Q: What does r2SCAN+rVV10 with HSE06 band edges give for a Cl dopant on a Se site (Cl_Se) in rubidium silver selenide (RbAgSe4) (#19) (on the 4a site, fractional coordinates 0.19, 0.86, 0.1)?
A: The unpaired-spin count for q = +1 is 0.00, the unpaired-spin count for q = 0 is 1 and the unpaired-spin count for q = -1 is 0.00.

Task: estimate the r2SCAN with HSE06 band edges result for a Cu dopant on a Ga site (Cu_Ga) in beta-Ga2O3 (atomic position 4i: 0.34, 0, 0.19) (remark: further charges may be stable).
Answer: unpaired-spin count for q = 0 2 and unpaired-spin count for q = -1 1

Q: What does r2SCAN with HSE06 band edges give for a Co dopant on an Al site (Co_Al) in Al4C2SeS (#82)?
A: The unpaired-spin count for q = +2 is 2, the unpaired-spin count for q = +1 is 3, the unpaired-spin count for q = 0 is 4 and the unpaired-spin count for q = -1 is 3.

Task: estimate the r2SCAN with HSE06 band edges result for a Cl dopant on an O site (Cl_O) in strontium gold oxide (SrAu2O4) (#88).
Answer: unpaired-spin count for q = +1 0.00, unpaired-spin count for q = 0 1 and unpaired-spin count for q = -1 2

Q: What does r2SCAN with HSE06 band edges give for a Nb dopant on a Ti site (Nb_Ti) in baddeleyite-type TiO2 (#14) (remark: further charges may be stable)?
A: The unpaired-spin count for q = +1 is 0.00 and the unpaired-spin count for q = 0 is 1.

Task: estimate the r2SCAN+rVV10 with HSE06 band edges result for a Sr vacancy defect (v_Sr) in Sr4Se3S (#123) (Wyck. 1b, frac. coords. 0 0 0.5).
Answer: unpaired-spin count for q = -1 1 and unpaired-spin count for q = -2 0.00

Q: What does r2SCAN+rVV10 with HSE06 band edges give for a C dopant on a P site (C_P) in potassium gold phosphide (K5AuP2) (#194)?
A: The unpaired-spin count for q = +1 is 2 and the unpaired-spin count for q = 0 is 1.

Q: What does r2SCAN with HSE06 band edges give for interstitial H in geikielite (MgTiO3) (R-3)?
A: The unpaired-spin count for q = +1 is 0.00, the unpaired-spin count for q = 0 is 1 and the unpaired-spin count for q = -1 is 0.00.

Q: What does r2SCAN+rVV10 with HSE06 band edges give for an Al vacancy defect (v_Al) in calcium aluminum telluride (CaAl2Te4) (#125) (Wyckoff position 2d (0.75, 0.25, 0.5)) (remark: further charges may be stable)?
A: The unpaired-spin count for q = +1 is 0.00, the unpaired-spin count for q = -1 is 0.00, the unpaired-spin count for q = -2 is 1 and the unpaired-spin count for q = -3 is 0.00.

Q: What does r2SCAN+rVV10 with HSE06 band edges give for Cd vacancy in MgHg2Cd2Se5 (I-4m2)?
A: The unpaired-spin count for q = +2 is 0.00, the unpaired-spin count for q = -1 is 1 and the unpaired-spin count for q = -2 is 0.00.

Task: estimate the r2SCAN with HSE06 band edges result for Hf vacancy in Ba2HfTiO6 (P4mm) (remark: further charges may be stable).
Answer: unpaired-spin count for q = +2 0.00, unpaired-spin count for q = +1 1, unpaired-spin count for q = 0 2 and unpaired-spin count for q = -4 0.00

Q: What does r2SCAN with HSE06 band edges give for a Bi vacancy defect (v_Bi) in Bi6MgO16S2 (#5) (Wyckoff position 4c at (0.16, 0.58, 0.99))?
A: The unpaired-spin count for q = +2 is 1, the unpaired-spin count for q = +1 is 2, the unpaired-spin count for q = 0 is 1, the unpaired-spin count for q = -1 is 0.00, the unpaired-spin count for q = -2 is 1 and the unpaired-spin count for q = -3 is 0.00.

Task: estimate the r2SCAN with HSE06 band edges result for N on O's site in Ba2InNbO6 (Fm-3m) (remark: further charges may be stable).
Answer: unpaired-spin count for q = +2 1, unpaired-spin count for q = 0 1 and unpaired-spin count for q = -1 0.00

Task: estimate the r2SCAN with HSE06 band edges result for a Mg dopant on a Ga site (Mg_Ga) in Ga5Lu3O12 garnet (on the 16a site, fractional coordinates 0, 0, 0) (remark: further charges may be stable).
Answer: unpaired-spin count for q = 0 1 and unpaired-spin count for q = -1 0.00

Task: estimate the r2SCAN with HSE06 band edges result for a Sb dopant on a Ge site (Sb_Ge) in GeS2 (#122).
Answer: unpaired-spin count for q = +1 0.00, unpaired-spin count for q = 0 1 and unpaired-spin count for q = -1 0.00

Task: estimate the r2SCAN+rVV10 with HSE06 band edges result for Co on Te's site in Bi2WO4(TeO3)2 (C2/c) (remark: further charges may be stable).
Answer: unpaired-spin count for q = +1 4, unpaired-spin count for q = 0 5, unpaired-spin count for q = -1 4 and unpaired-spin count for q = -2 3

Task: estimate the r2SCAN with HSE06 band edges result for a Bi-on-Mg antisite defect (Bi_Mg) in bismuth magnesium vanadium oxide (BiMgVO5) (#14) (remark: further charges may be stable).
Answer: unpaired-spin count for q = +1 0.00 and unpaired-spin count for q = 0 1

Task: estimate the r2SCAN with HSE06 band edges result for a N dopant on an O site (N_O) in barium hafnium oxide (Ba3Hf2O7) (#139) (8g site at (0, 0.5, 0.1)) (remark: further charges may be stable).
Answer: unpaired-spin count for q = +3 2, unpaired-spin count for q = +2 1, unpaired-spin count for q = 0 1 and unpaired-spin count for q = -1 0.00

Task: estimate the r2SCAN+rVV10 with HSE06 band edges result for a N dopant on a S site (N_S) in Se2S (#5).
Answer: unpaired-spin count for q = +1 0.00, unpaired-spin count for q = 0 1 and unpaired-spin count for q = -1 0.00

Task: estimate the r2SCAN with HSE06 band edges result for a N dopant on an O site (N_O) in spodumene (AlLiSi2O6) (Wyckoff position 8f (0.11, 0.42, 0.14)) (remark: further charges may be stable).
Answer: unpaired-spin count for q = 0 1 and unpaired-spin count for q = -1 0.00

Q: What does r2SCAN+rVV10 with HSE06 band edges give for interstitial Cd in zinc-blende CdTe (F-43m) (remark: further charges may be stable)?
A: The unpaired-spin count for q = +2 is 0.00, the unpaired-spin count for q = +1 is 1 and the unpaired-spin count for q = 0 is 0.00.

Task: estimate the r2SCAN+rVV10 with HSE06 band edges result for a F dopant on an O site (F_O) in C20H14O2 (#2) (remark: further charges may be stable).
Answer: unpaired-spin count for q = +1 0.00 and unpaired-spin count for q = 0 1

Q: What does r2SCAN with HSE06 band edges give for As on P's site in 2-MnP4 (P-1) (site 2i at 0.3 0.65 0.42)?
A: The unpaired-spin count for q = 0 is 0.00 and the unpaired-spin count for q = -1 is 1.

Q: What does r2SCAN+rVV10 with HSE06 band edges give for the Cd self-interstitial (Cd_i) in wurtzite CdSe (remark: further charges may be stable)?
A: The unpaired-spin count for q = +2 is 0.00, the unpaired-spin count for q = +1 is 1 and the unpaired-spin count for q = 0 is 0.00.